Simulation summary

According to GW (G0W0@PBE), sphalerite ZnSe has a calculated Eg (direct) of 2.405 eV. In experiments on it, the band gap is 2.58 eV (sphalerite, at Γ).
At the GW (G0W0@PBEsol) level, TlYSe2 (R-3m, rhombohedral) shows a calculated Eg (direct) of 2.619 eV.